{"formula": "ordered In₀.₃₇₅Al₀.₆₂₅P₀.₁₂₅As₀.₈₇₅", "sg": "Cm", "xc": "r2SCAN", "lattice constant a [Å]": 7.109, "lattice constant b [Å]": 4.105, "lattice constant c [Å]": 27.03}
{"formula": "ordered PdGe₀.₂₅Si₀.₇₅", "sg": "Pm", "case": "Zn_Si defect (site 3 of 3), 1 out of 12", "xc": "r2SCAN+rVV10", "substitution energy [eV]": -0.3}